Computed values

Task: estimate the r2SCAN on r2SCAN+rVV10 geometries result for one triplet O2 molecule in hydrogenated amorphous silicon carbonitride (SiCN:H) with 39% H (modelled as Si36N22C28H54) (at one cell's lowest site, centred 2.31 Å from the nearest atom of the undisturbed glass, closest contact O to H 2.39 Å) (remark: not checked against measurements; the glass is a bond-switching model; the search can miss sites where the gas takes an electron or reacts).
Answer: incorporation energy E_inc (free-gas reference, negative means bound) 0.02 eV

Q: What does r2SCAN+rVV10 on rescaled r2SCAN geometries give for Cl trapped at a vacancy of Al in AlOs (Pm-3m) (Cl next to 4 Al and 3 Os, one Os atom moved from its own site to a site of Al, including the vacancy's formation, Cl taken from HCl with release of H2, removed Al referred to the pure element) (remark: not checked against measurements)?
A: The solution energy without ZPE correction is 5.44 eV and the solution energy E_sol with r²SCAN ZPE is 5.43 eV.

Task: estimate the r2SCAN+rVV10 on rescaled r2SCAN geometries result for interstitial O in Al (Fm-3m) (most stable site, O next to 4 Al, O taken from H2O with release of H2) (remark: the same calculation in r2SCAN missed its lab check on heats of solution).
Answer: solution energy without ZPE correction -1.15 eV and solution energy E_sol with r²SCAN ZPE -1.37 eV

Task: estimate the PBEsol on r2SCAN geometries result for tantalum substituting for titanium (Ta_Ti) in TiN (Fm-3m) (rich limits set by the pure elements or spontaneous vacancies, ignoring other compounds) (remark: not checked against measurements).
Answer: solution energy of Ta under Ti-rich conditions, relative to bulk Ta 0.42 eV and solution energy of Ta under N-rich conditions, relative to bulk Ta -2.11 eV

Task: estimate the r2SCAN+rVV10 on rescaled r2SCAN geometries result for O trapped at a vacancy of Ni in Al3Ni2 (P-3m1) (O next to 4 Al, including the vacancy's formation, O taken from H2O with release of H2, removed Ni referred to the pure element) (remark: not checked against measurements).
Answer: solution energy without ZPE correction 0.85 eV and solution energy E_sol with r²SCAN ZPE 0.61 eV

Q: What does r2SCAN give for magnesium substituting for aluminum (Mg_Al) in ScAl3 (Pm-3m) (rich limits set by the pure elements or spontaneous vacancies, ignoring other compounds) (remark: not checked against measurements)?
A: The solution energy of Mg under Al-rich conditions, relative to bulk Mg is 0.50 eV and the solution energy of Mg under Sc-rich conditions, relative to bulk Mg is -0.16 eV.

Q: What does DD-PBE0 on r2SCAN geometries give for Cu interstitial in a-Al2SiO5 (charge +1, Fermi level at mid-gap, mean over cells' lowest sites) (remark: not checked against measurements; a learned potential made the glass)?
A: The incorporation energy relative to an isolated Cu atom is -2.64 eV.

Task: estimate the r2SCAN on r2SCAN+rVV10 geometries result for one Cl2 molecule in hydrogenated amorphous silicon carbonitride (SiCN:H) with 21% H (modelled as Si46N32C26H28) (at one cell's lowest site, centred 1.57 Å from the nearest atom of the undisturbed glass, closest contact Cl to N 2.03 Å) (remark: not checked against measurements; the glass is a bond-switching model; for the intact gas, which may also react with the glass; the gas is partly an ion, which semilocal DFT favours).
Answer: incorporation energy E_inc (free-gas reference, negative means bound) 2.09 eV

Task: estimate the DD-PBE0 on r2SCAN geometries result for Be interstitial in a-SiO2 (charge +1, Fermi level at mid-gap, mean over cells' lowest sites) (remark: not checked against measurements; a learned potential made the glass; charge or spin leaves the guest in some cells).
Answer: incorporation energy relative to an isolated Be atom -2.87 eV

Task: estimate the r2SCAN result for rhodium substituting for nickel (Rh_Ni) in AlNi (Pm-3m) (rich limits set by the pure elements or spontaneous vacancies, ignoring other compounds) (remark: not checked against measurements).
Answer: solution energy of Rh under Ni-rich conditions, relative to bulk Rh -0.71 eV and solution energy of Rh under Al-rich conditions, relative to bulk Rh -1.77 eV

Q: What does RPBE on r2SCAN geometries give for an extra Ag atom in amorphous Ru50Ta50 (relaxed from the largest voids, mean over sites) (remark: not checked against measurements; a learned potential made the glass)?
A: The solution energy relative to bulk Ag is 1.49 eV.

Q: What does DD-PBE0 on r2SCAN geometries give for In interstitial in a-InGaZnO4 (charge +3, Fermi level at mid-gap, mean over cells' lowest sites) (remark: not checked against measurements; a learned potential made the glass)?
A: The incorporation energy relative to an isolated In atom is -5.59 eV.

Q: What does r2SCAN give for Mo interstitial in a-TiSi (relaxed from the largest voids, mean over sites) (remark: not checked against measurements; a learned potential made the glass)?
A: The solution energy relative to bulk Mo is 0.04 eV.

Q: What does RPBE on r2SCAN geometries give for Al on Zr's site in Zr (P63/mmc) (remark: not checked against measurements)?
A: The solution energy of Al relative to bulk Al is -0.79 eV.

Q: What does r2SCAN give for an oxygen interstitial (O_i) in TiSi (Pnma) (most stable site, O next to 1 Si and 3 Ti, O taken from H2O with release of H2) (remark: not checked against measurements)?
A: The solution energy without ZPE correction is 1.17 eV and the zero-point-corrected energy of solution ΔE_sol is 0.97 eV.

Q: What does r2SCAN+rVV10 on rescaled r2SCAN geometries give for H trapped at a vacancy of Ti in Ti2AlC (P63/mmc) (H next to 3 Ti, one Al atom moved from its own site to a site of Ti, including the vacancy's formation, H taken from H2 gas, removed Ti referred to the pure element) (remark: not checked against measurements)?
A: The solution energy without ZPE correction is 3.49 eV and the solution energy E_sol with r²SCAN ZPE is 3.55 eV.

Task: estimate the r2SCAN result for iridium substituting for aluminum (Ir_Al) in Al3Ti (I4/mmm) (the lowest of the inequivalent sites) (remark: not checked against measurements).
Answer: solution energy of Ir relative to bulk Ir and bulk Al -0.45 eV

Q: What does RPBE on r2SCAN geometries give for P interstitial in a-Ta4N5 (relaxed from the largest voids, mean over sites) (remark: not checked against measurements; a learned potential made the glass)?
A: The solution energy relative to bulk P is -0.10 eV.

Q: What does optB86b-vdW on r2SCAN geometries give for Cu on C's site in Ti3SiC2 (P63/mmc) (remark: not checked against measurements)?
A: The heat of solution of copper (references: bulk Cu, diamond-phase carbon) is 4.73 eV.

Q: What does PBEsol on r2SCAN geometries give for a silicon interstitial (Si_i) in Nb (Im-3m) (remark: not checked against measurements)?
A: The solution energy of Si relative to bulk Si is 1.64 eV.

Q: What does r2SCAN+rVV10 give for one N2 molecule in a-Al2O3 (at one cell's lowest site, centred 2.35 Å from the nearest atom of the undisturbed glass, closest contact N to Al 2.20 Å) (remark: not checked against measurements; a learned potential made the glass; for the intact gas, which may also react with the glass)?
A: The incorporation energy E_inc (free-gas reference, negative means bound) is 1.38 eV and the zero-point energy correction to the solution energy is 0.08 eV.

Task: estimate the r2SCAN result for Co on N's site in Ta2N (P-31m) (the lowest of the inequivalent sites) (remark: not checked against measurements).
Answer: dissolution energy of Co with bulk Co and N2 as reference states 5.85 eV

Task: estimate the DD-PBE0 on r2SCAN geometries result for a single interstitial Ga atom in a-SiBCN:H with 8% H (charge 0, mean over cells' lowest sites) (remark: not checked against measurements; the glass is a bond-switching model; the guest binds to a flaw of the glass in some cells; the glass settled further in some cells).
Answer: incorporation energy relative to an isolated Ga atom -2.28 eV

Task: estimate the r2SCAN result for a lithium interstitial (Li_i) in NiSi (Pnma) (remark: not checked against measurements).
Answer: solution energy of Li relative to bulk Li 1.62 eV

Task: estimate the r2SCAN result for F trapped at a vacancy in Ag (Fm-3m) (F next to 12 Ag, including the vacancy's formation, F taken from F2 gas) (remark: not checked against measurements).
Answer: solution energy without ZPE correction -1.73 eV

Q: What does DD-PBE0 on r2SCAN geometries give for Mo interstitial in hydrogenated amorphous silicon nitride (a-SiN:H, 20 at.% H) (charge +2, Fermi level at mid-gap, mean over cells' lowest sites) (remark: not checked against measurements; the glass is a bond-switching model; the glass settled further in some cells)?
A: The incorporation energy relative to an isolated Mo atom is -1.45 eV.

Task: estimate the PBEsol on r2SCAN geometries result for nickel substituting for carbon (Ni_C) in TaC (Fm-3m) (rich limits set by the pure elements or spontaneous vacancies, ignoring other compounds) (remark: not checked against measurements).
Answer: solution energy of Ni under Ta-rich conditions, relative to bulk Ni 1.86 eV and solution energy of Ni under C-rich conditions, relative to bulk Ni 2.29 eV

Q: What does rev-vdW-DF2 on r2SCAN+rVV10 geometries give for one CO2 molecule in Si28B6P4O75 model of BPSG with three B and two P for every 14 Si (at one cell's lowest site, centred 2.71 Å from the nearest atom of the undisturbed glass, closest contact C to O 2.77 Å) (remark: not checked against measurements; the glass is a bond-switching model)?
A: The incorporation energy E_inc (free-gas reference, negative means bound) is -0.39 eV.

Task: estimate the r2SCAN result for Zr on Al's site in CuAl2 (I4/mcm) (remark: not checked against measurements).
Answer: solution energy of Zr relative to bulk Zr and bulk Al -0.72 eV

Task: estimate the r2SCAN result for Zn on N's site in ZrN (Fm-3m) (rich limits set by the pure elements or spontaneous vacancies, ignoring other compounds) (remark: not checked against measurements).
Answer: solution energy of Zn under Zr-rich conditions, relative to bulk Zn 3.16 eV and solution energy of Zn under N-rich conditions, relative to bulk Zn 5.38 eV

Q: What does PBEsol on r2SCAN geometries give for titanium substituting for molybdenum (Ti_Mo) in MoSi2 (I4/mmm) (remark: not checked against measurements; may not be converged with the cell's size)?
A: The solution energy of Ti relative to bulk Ti and bulk Mo is 0.28 eV.

Task: estimate the rev-vdW-DF2 on r2SCAN+rVV10 geometries result for one Ar atom in a-Si:H with 10 at.% H (H12Si108 model) (at one cell's lowest site, centred 2.57 Å from the nearest atom of the undisturbed glass, closest contact Ar to H 2.65 Å) (remark: not checked against measurements; a learned potential made the glass).
Answer: incorporation energy E_inc (free-gas reference, negative means bound) -0.22 eV